DFT results

[MACE-MPA-0 (machine-learned potential)] Zn4VTi in P4/mmm, tetragonal: lowest optical phonon at the zone centre (negative if imaginary) = 85.39 cm⁻¹
[r2SCAN] InGa5P3Sb3 in P3m1 (remark: without LO-TO splitting): highest zone-center phonon = 354 cm-1